First-principles data

Task: estimate the r2SCAN result for Mo at the Σ9 symmetric tilt grain boundary with [1-10] tilt axis and (221) habit plane in fcc Cu (one solute atom per 0.77 nm²) (remark: not checked against measurements).
Answer: E_seg^FS (substitutional site in bulk Cu → as-cleaved surface site, negative = bound) 0.25 eV